Compound & Space group & Functional & Modulus of rigidity (Hill average) [GPa] & E$_{Hill}$ [GPa] & C$_{11}$ [GPa] & C$_{12}$ [GPa] & C$_{13}$ [GPa] & C$_{33}$ [GPa] \\
\hline
VNb$_2$W$_3$ & P4/mmm & PET-MAD-S 1.6 (machine-learned potential) & 65.39 & 175.3 & 273.4 & 136.6 & 138.7 & 277.0 \\